Simulation summary

Formula  Space group  measured  Functional  Remark  Result
HfV2B6  P6/mmm  -  HSE12  -  elastic tensor component C33 495.7 GPa; elastic tensor component C44 243.4 GPa; VRH Poisson's ratio 0.163; v_L (polycrystal) 9.128 km/s; transverse sound velocity v_t of the polycrystalline aggregate 5.795 km/s; Debye temperature from elastic wave velocities 934.0 K
GaVO4  I-4  -  PBEsol  -  elastic tensor component C33 36.44 GPa; elastic tensor component C44 3.08 GPa; VRH Poisson's ratio 0.149
Ta4ZnGeC2  P-6m2, hexagonal  -  PBEsol  -  elastic tensor component C33 284.3 GPa; elastic tensor component C44 147.2 GPa; VRH Poisson's ratio 0.276; v_L (polycrystal) 5.150 km/s; transverse sound velocity v_t of the polycrystalline aggregate 2.864 km/s; Debye temperature from elastic wave velocities 394.1 K
MgSnN2  I41/amd  -  PBEsol  -  elastic tensor component C33 256.7 GPa; elastic tensor component C44 159.2 GPa; VRH Poisson's ratio 0.193; v_L (polycrystal) 7.216 km/s; transverse sound velocity v_t of the polycrystalline aggregate 4.450 km/s; Debye temperature from elastic wave velocities 653.5 K
TaTi3C2N2  P3m1  -  PBEsol  -  elastic tensor component C33 631.1 GPa; elastic tensor component C44 130.6 GPa; VRH Poisson's ratio 0.244; v_L (polycrystal) 8.106 km/s; transverse sound velocity v_t of the polycrystalline aggregate 4.716 km/s; Debye temperature from elastic wave velocities 714.3 K
W2MoGeC4  P3m1, trigonal  -  PBEsol  -  elastic tensor component C33 432.5 GPa; elastic tensor component C44 37.16 GPa; VRH Poisson's ratio 0.386; v_L (polycrystal) 5.575 km/s; transverse sound velocity v_t of the polycrystalline aggregate 2.399 km/s; Debye temperature from elastic wave velocities 348.6 K
ordered Nb0.25Ta0.75  P42/mmc, tetragonal  Nb0.25Ta0.75 (alloy, Im-3m): Debye temperature = 260 K  PBEsol  -  elastic tensor component C33 267.2 GPa; elastic tensor component C44 45.75 GPa; VRH Poisson's ratio 0.375; v_L (polycrystal) 4.301 km/s; transverse sound velocity v_t of the polycrystalline aggregate 1.922 km/s; Debye temperature from elastic wave velocities 246.0 K
HgZn3S3Se  R3m, rhombohedral  -  B3LYP  -  elastic tensor component C33 118.2 GPa; elastic tensor component C44 24.37 GPa; VRH Poisson's ratio 0.300; v_L (polycrystal) 4.327 km/s; transverse sound velocity v_t of the polycrystalline aggregate 2.311 km/s; Debye temperature from elastic wave velocities 269.6 K
LaPdP  I41md, tetragonal  -  HSE06  -  elastic tensor component C33 201.9 GPa; elastic tensor component C44 36.74 GPa; VRH Poisson's ratio 0.322; v_L (polycrystal) 4.848 km/s; transverse sound velocity v_t of the polycrystalline aggregate 2.487 km/s; Debye temperature from elastic wave velocities 300.0 K
NbRu3Si2  P4/mmm, tetragonal  -  PBEsol  -  elastic tensor component C33 397.1 GPa; elastic tensor component C44 86.33 GPa; isotropically averaged Drude plasma energy 5.789 eV; ab-plane unscreened plasma frequency 6.739 eV; unscreened plasma frequency along c 3.116 eV; product of resistivity and electron mean free path, averaged over directions 9.213 10⁻¹⁶ Ω m²
TaNiSi  P-62m, hexagonal  -  PBEsol  -  elastic tensor component C33 344.8 GPa; elastic tensor component C44 155.5 GPa; VRH Poisson's ratio 0.275; v_L (polycrystal) 5.908 km/s; transverse sound velocity v_t of the polycrystalline aggregate 3.292 km/s; Debye temperature from elastic wave velocities 461.6 K
GePb2Te3  P-3m1, trigonal  -  HSE06  -  elastic tensor component C33 73.12 GPa; elastic tensor component C44 47.76 GPa; VRH Poisson's ratio 0.217; v_L (polycrystal) 3.388 km/s; transverse sound velocity v_t of the polycrystalline aggregate 2.036 km/s; Debye temperature from elastic wave velocities 211.7 K
MoNiCu2  P4mm, tetragonal  -  PBEsol  -  elastic tensor component C33 262.4 GPa; elastic tensor component C44 131.4 GPa; isotropically averaged Drude plasma energy 5.571 eV; ab-plane unscreened plasma frequency 6.274 eV; unscreened plasma frequency along c 3.792 eV; product of resistivity and electron mean free path, averaged over directions 8.646 10⁻¹⁶ Ω m²
Hf3VN4  P-6m2, hexagonal  -  PBEsol  -  elastic tensor component C33 554.9 GPa; elastic tensor component C44 105.5 GPa; VRH Poisson's ratio 0.281; v_L (polycrystal) 6.171 km/s; transverse sound velocity v_t of the polycrystalline aggregate 3.407 km/s; Debye temperature from elastic wave velocities 513.1 K
Zr3V2Zn  P4/mmm, tetragonal  -  PBEsol  not the ground state; doubtful  elastic tensor component C33 149.8 GPa; elastic tensor component C44 35.88 GPa; VRH Poisson's ratio 0.380; v_L (polycrystal) 4.884 km/s; transverse sound velocity v_t of the polycrystalline aggregate 2.151 km/s; Debye temperature from elastic wave velocities 277.6 K
Pb5Sn3  R3m, rhombohedral  -  PBEsol  -  elastic tensor component C33 59.68 GPa; elastic tensor component C44 11.55 GPa; VRH Poisson's ratio 0.319; v_L (polycrystal) 2.636 km/s; transverse sound velocity v_t of the polycrystalline aggregate 1.360 km/s; Debye temperature from elastic wave velocities 133.8 K
Hf2PtNiGe2  R3m  -  CAM-B3LYP  -  elastic tensor component C33 300.3 GPa; elastic tensor component C44 79.85 GPa; VRH Poisson's ratio 0.280; v_L (polycrystal) 4.872 km/s; transverse sound velocity v_t of the polycrystalline aggregate 2.691 km/s; Debye temperature from elastic wave velocities 340.9 K
cadmium thiogallate (CdGa2S4)  -  CdGa2S4 (phase not stated): Debye temperature = 373 K (80 K, calorimetric, effective value from heat capacity at the stated temperature)  PBEsol  -  elastic tensor component C33 58.53 GPa; elastic tensor component C44 34.16 GPa; VRH Poisson's ratio 0.266; v_L (polycrystal) 4.195 km/s; transverse sound velocity v_t of the polycrystalline aggregate 2.367 km/s; Debye temperature from elastic wave velocities 279.2 K
LiSrRhF6  P312  -  HISS  -  elastic tensor component C33 92.12 GPa; elastic tensor component C44 39.96 GPa; VRH Poisson's ratio 0.314; v_L (polycrystal) 4.838 km/s; transverse sound velocity v_t of the polycrystalline aggregate 2.518 km/s; Debye temperature from elastic wave velocities 349.0 K
YHfAs  P4/nmm, tetragonal  -  HSE06  -  elastic tensor component C33 197.1 GPa; elastic tensor component C44 64.62 GPa; VRH Poisson's ratio 0.253; v_L (polycrystal) 4.602 km/s; transverse sound velocity v_t of the polycrystalline aggregate 2.648 km/s; Debye temperature from elastic wave velocities 312.7 K
IrAlO4  I41md, tetragonal  -  PBEsol  -  elastic tensor component C33 482.1 GPa; elastic tensor component C44 134.7 GPa; VRH Poisson's ratio 0.292; v_L (polycrystal) 7.163 km/s; transverse sound velocity v_t of the polycrystalline aggregate 3.882 km/s; Debye temperature from elastic wave velocities 604.2 K
LaYAl2  P4/mmm, tetragonal  -  PBEsol  -  elastic tensor component C33 87.64 GPa; elastic tensor component C44 59.65 GPa; isotropically averaged Drude plasma energy 3.527 eV; ab-plane unscreened plasma frequency 3.665 eV; unscreened plasma frequency along c 3.234 eV; product of resistivity and electron mean free path, averaged over directions 23.11 10⁻¹⁶ Ω m²
Cu2PSe4  I-42m, tetragonal  -  PBEsol  -  elastic tensor component C33 61.49 GPa; elastic tensor component C44 22.75 GPa; VRH Poisson's ratio 0.343; v_L (polycrystal) 3.324 km/s; transverse sound velocity v_t of the polycrystalline aggregate 1.624 km/s; Debye temperature from elastic wave velocities 195.1 K
Mg2SeTe  P4/mmm  -  LDA  -  elastic tensor component C33 127.6 GPa; elastic tensor component C44 36.84 GPa; VRH Poisson's ratio 0.221; v_L (polycrystal) 5.017 km/s; transverse sound velocity v_t of the polycrystalline aggregate 3.002 km/s; Debye temperature from elastic wave velocities 348.3 K